(112)-oriented Ta₂FeNiGe₂ surface in Pmn2₁ by BEEF-vdW, on RPBE's structures => energy of adsorption Ead of nitrogen at the BEEF-vdW level -2.31 eV